Calculated properties

We ran BLYP on monoclinic Pt3NiSi4 (space group P2_1/m) (remark: doubtful: it includes the strain energy of another functional's geometry) and found that its formation energy per atom is -0.4 eV/atom.
We ran SevenNet-0+D3(BJ) (machine-learned potential) on monoclinic SrCaPbSnO6 (space group Cm) and found that its formation energy per atom is -2.1 eV/atom.
We ran DFT (r2SCAN) on monoclinic AlIn3BP5 (space group Cm) and found that its formation energy per atom is -0.3 eV/atom.
When orthorhombic Ca2SeSO6 (space group Pmn2_1) is calculated with DFT (r2SCAN) (remark: doubtful: it includes the strain energy of another functional's geometry), the formation energy per atom is -2.2 eV/atom.
When monoclinic ordered Sn0.5Ge0.5S (space group Cm) is calculated with SevenNet-l3i5 (machine-learned potential) (remark: doubtful: it relaxed to a cell whose proportions differ from the given one's by over 8%), the formation energy per atom is -0.3 eV/atom.
We ran WC on tetragonal CeRh2P2 (space group P4/nmm) (remark: doubtful: it includes the strain energy of another functional's geometry) and found that its formation energy per atom is -1.2 eV/atom.
When Ga4AlAs5 (space group Imm2) is calculated with DFT (PBE), the formation energy per atom is -0.4 eV/atom.
When β-HgS (space group F-43m) is calculated with DFT (PBEsol) (remark: doubtful), the formation energy per atom is -0.2 eV/atom. Experimentally, it has a formation enthalpy of -53.6 kJ/mol (black, cubic).